We ran r2SCAN+rVV10 with HSE06 band edges on 1L-WS2/1L-PtTe2 and found that its conduction band step from the bottom layer to the top layer is 0.138 eV.
We ran r2SCAN+rVV10 with HSE06 band edges on 1L-SiH/1L-HfNCl and found that its conduction band step from the bottom layer to the top layer is 1.44 eV.
We ran r2SCAN+rVV10 with HSE06 band edges on 1L-PtSTe/1L-HfS2 (remark: unreliable, as it has next to no gap) and found that its conduction band step from the bottom layer to the top layer is 0.963 eV.
When 1L-Bi2Se3/1L-WSi2N4 is calculated with r2SCAN+rVV10 with HSE06 band edges, the conduction band step from the bottom layer to the top layer is -2.45 eV.
We ran r2SCAN+rVV10 with HSE06 band edges on MoTeSe on WS2 and found that its conduction band step from the bottom layer to the top layer is -0.367 eV.
When 1L-WTe2/1L-MoSSe is calculated with r2SCAN+rVV10 with HSE06 band edges, the conduction band step from the bottom layer to the top layer is 0.0531 eV.
When 1L-SnSe2/1L-PtSe2 is calculated with r2SCAN+rVV10 with HSE06 band edges, the conduction band step from the bottom layer to the top layer is -0.967 eV.
We ran r2SCAN+rVV10 with HSE06 band edges on 1L-WTe2/1L-MoTe2 and found that its conduction band step from the bottom layer to the top layer is 0.0901 eV.
We ran r2SCAN+rVV10 with HSE06 band edges on 1L-MgPSe3/1L-PtTeSe and found that its conduction band step from the bottom layer to the top layer is 0.888 eV.
When 1L-In2Se3-tet/1L-GeS is calculated with r2SCAN+rVV10 with HSE06 band edges, the conduction band step from the bottom layer to the top layer is -0.894 eV.
We ran r2SCAN+rVV10 with HSE06 band edges on 1L-MoO3/1L-HfNBr (remark: unreliable, as it has next to no gap) and found that its conduction band step from the bottom layer to the top layer is -2.10 eV.
We ran r2SCAN+rVV10 with HSE06 band edges on 1L-PtS2/1L-SiH and found that its conduction band step from the bottom layer to the top layer is -1.64 eV.
We ran r2SCAN+rVV10 with HSE06 band edges on 1L-PtTeS/1L-MoSeTe (remark: unreliable, as it has next to no gap) and found that its conduction band step from the bottom layer to the top layer is -1.48 eV.
We ran r2SCAN+rVV10 with HSE06 band edges on MgPSe3 on PtO2 and found that its conduction band step from the bottom layer to the top layer is 1.16 eV.
When 1L-Mo0.75W0.25Se2/1L-PbI2 is calculated with r2SCAN+rVV10 with HSE06 band edges, the conduction band step from the bottom layer to the top layer is 0.498 eV.
We ran r2SCAN+rVV10 with HSE06 band edges on 1L-InSe/1L-GaS and found that its conduction band step from the bottom layer to the top layer is -0.528 eV.